Calculated properties

Formula; Space group; System; Theory; Remark; Result
NaBa2TlI6; R3, #146; -; PET-MAD-S 1.6 (machine-learned potential); -; atomic volume 48.7 A^3/atom
orthorhombic RuB2; -; -; PET-OMat-S (machine-learned potential); without LO-TO splitting; maximum zone-center phonon frequency (no LO-TO splitting) 801 cm⁻¹
AgIn2BiS2; I-4m2, #119; -; DFT-PBEsol; -; lowest Γ-point phonon frequency excluding acoustic modes (imaginary reported as negative) 12.93 cm⁻¹
InTaF6; R-3m, #166; -; DFT-PBEsol; -; atomic volume 17.1 A^3/atom
rhombohedral perovskite KNbO3; -; (11-20) plane strained biaxially by +2.4%; DFT-HSE06; -; theoretical smallest direct gap 4.641 eV
Ta2Hf2Ru; I4/mmm, #139; -; BLYP; -; atomic volume 19.6 A^3/atom
Sc3TiAu4; P4/mmm, #123; -; DFT-HSE06; -; net magnetic moment μ 0.20 Bohr magnetons per atom
Ag2HgGeTe4; I-4, #82; (001) plane strained biaxially by +1.5%; MACE-MPA-0 (machine-learned potential); without LO-TO splitting; maximum zone-center phonon frequency (no LO-TO splitting) 172 cm⁻¹
NiIn2; Fm-3m, #225; -; BLYP; -; atomic volume 21.5 A^3/atom
VCu; Pm-3m, #221; fixed VRu cell; HISS; -; theoretical VBM–CBM gap 0.00 eV
Mg4CuSi; I422; -; DFT-HSE06; -; lowest Γ-point phonon frequency excluding acoustic modes (imaginary reported as negative) 127.4 cm⁻¹
MgNb2Rh3; P4/mmm, #123; -; DFT-PBEsol; -; K0 180 GPa
TiW2Al2; P4/mbm, #127; -; DFT-PBEsol; -; "N(E) within ~0.2 eV of EF 0.368 states/eV per atom; G_Hill 118.2 GPa; Hill-averaged Young's modulus 294.2 GPa; single-crystal elastic constant C11 320.1 GPa; single-crystal elastic constant C12 116.0 GPa; single-crystal elastic constant C13 134.6 GPa"
Mo4S3Se3Te2; P3m1; -; rVV10; -; lowest Γ-point phonon frequency excluding acoustic modes (imaginary reported as negative) 15.65 cm⁻¹
Rh2In3; P-3m1; -; DFT-r2SCAN; without LO-TO splitting; maximum zone-center phonon frequency (no LO-TO splitting) 195 cm⁻¹
Mg2Nb2Ti; I4/mmm; -; DFT-HSE06; -; lowest Γ-point phonon frequency excluding acoustic modes (imaginary reported as negative) 64.06 cm⁻¹